First-principles data

We ran transition-state theory on optB88-vdW//r2SCAN+rVV10 (no better than guessing on published processes) on the initial uptake of MoO2Cl2 after the inhibitor 3-hexyne (100 Pa; a layer with a one-molecule gap in each cell wherever it stays) on bare Ru(0001) versus amorphous HfO2 with 6.7 OH per nm² (precursor at 10 Pa) (remark: r2SCAN+rVV10 missed its lab check on sticking probabilities; first steps on ideal surfaces, not a film's selectivity; one patch of a glass that a learned potential made; the limits are for a further step that takes 1 s or no time; this approach missed its lab check on selectivity; uptake on Ru(0001) is rough) and found that its lower limit of log10 r$_{uptake}$(Ru(0001)) − log10 r$_{uptake}$(HfO$_2$) at 250 °C is -1.3, its lower limit of log10 r$_{uptake}$(Ru(0001)) − log10 r$_{uptake}$(HfO$_2$) at 400 °C is -2.1, its lower limit of log10 r$_{uptake}$(Ru(0001)) − log10 r$_{uptake}$(HfO$_2$) at 550 °C is -4.4, its upper limit of log10 of the uptake rate on Ru(0001) over that on HfO$_2$ at 250 °C is 0.0, its upper limit of log10 of the uptake rate on Ru(0001) over that on HfO$_2$ at 400 °C is 0.0 and its upper limit of log10 of the uptake rate on Ru(0001) over that on HfO$_2$ at 550 °C is -0.1.